Task: estimate the LDA on r2SCAN+rVV10 geometries result for a free-standing (101) film of 8 cation layers cut from tetragonal (P42/nmc) ZrO2 (indexed on a 3.6 × 3.6 × 5.2 Å cell, with 4 H2O taken up on each face per 45 Å² cell) (remark: the same calculation in r2SCAN+rVV10 missed its lab check).
Answer: E_surf (mean of both faces, relative to the crystal and free H2O at 0 K) -0.64 J m⁻² and reaction energy per H2O taken up by the bare film (negative if exothermic) -1.457 eV